Simulation summary

cubic HfFeRuGe (#216) (evaluated at temperature T = 300 K) was studied in r2SCAN, where its κ$_{lat}$ equals 14 W/m-K, its isotopically pure lattice thermal conductivity equals 16 W/m-K, its κ$_L$ at 100 nm grain size equals 9.4 W/m-K, its lattice component of thermal diffusivity equals 5.2 mm²/s, its ρc_v equals 2.73 MJ/(m³ K) and its anharmonic linewidth/frequency (heat-capacity-weighted, %) equals 0.44.

Within r2SCAN+rVV10, tetragonal Cd$_2$SnGeAs$_4$ (#82) (evaluated at temperature T = 300 K) is found to have a lattice thermal conductivity (κ$_l$) along [100] of 7.0 W/m-K, a κ$_L$ along b of 7.0 W/m-K and a lattice thermal conductivity κ$_l$ in the c direction of 6.7 W/m-K.

Within r2SCAN, monoclinic CdSiAsP (#9) (evaluated at temperature T = 300 K) is found to have a κ$_{lat}$ of 9.9 W/m-K, an isotopically pure lattice thermal conductivity of 10 W/m-K, a κ$_L$ at 100 nm grain size of 3.2 W/m-K, a lattice component of thermal diffusivity of 6.1 mm²/s, a ρc_v of 1.62 MJ/(m³ K) and an anharmonic linewidth/frequency (heat-capacity-weighted, %) of 0.92.

Within r2SCAN+rVV10, monoclinic Ge$_2$SiAs$_3$ (#12) (evaluated at temperature T = 300 K) is found to have a κ$_{lat}$ of 17 W/m-K, an isotopically pure lattice thermal conductivity of 18 W/m-K, a κ$_L$ at 100 nm grain size of 7.5 W/m-K, a lattice component of thermal diffusivity of 11 mm²/s, a ρc_v of 1.61 MJ/(m³ K) and an anharmonic linewidth/frequency (heat-capacity-weighted, %) of 0.39.

Zr2NiRuBi2 (I-42d) (at 300 K) was studied in r2SCAN, where its lattice thermal conductivity (κ$_l$) along [100] equals 10 W/m-K, its κ$_L$ along b equals 10 W/m-K and its lattice thermal conductivity κ$_l$ in the c direction equals 9.5 W/m-K.

rhombohedral Al$_2$S$_3$ (#167) (evaluated at temperature T = 600 K) was studied in r2SCAN, where its lattice thermal conductivity (κ$_l$) along [100] equals 4.7 W/m-K, its κ$_L$ along b equals 4.7 W/m-K and its lattice thermal conductivity κ$_l$ in the c direction equals 6.2 W/m-K.

Within r2SCAN+rVV10, BaTbAgTe3 (Cmcm) (at 300 K) is found to have a lattice thermal conductivity (κ$_l$) along [100] of 2.0 W/m-K, a κ$_L$ along b of 0.99 W/m-K and a lattice thermal conductivity κ$_l$ in the c direction of 1.2 W/m-K.

triclinic Ba$_3$Si$_2$B$_6$O$_{16}$ (#2) (evaluated at temperature T = 300 K) was studied in r2SCAN, where its lattice thermal conductivity (κ$_l$) along [100] equals 4.5 W/m-K, its κ$_L$ along b equals 2.0 W/m-K and its lattice thermal conductivity κ$_l$ in the c direction equals 4.0 W/m-K.